{"formula": "Zr at the Σ19 (331)[1-10] symmetric tilt grain boundary in fcc Cu", "case": "most stable site, one solute atom per 1.11 nm²", "xc": "DFT-r2SCAN", "solute-to-nearest-Cu distance for the Zr solute [Å]": 2.48, "atoms-in-molecules (AIM) charge of the Zr solute atom [e]": 1.60, "Voronoi cell volume of the Zr solute [Å³]": 14.8}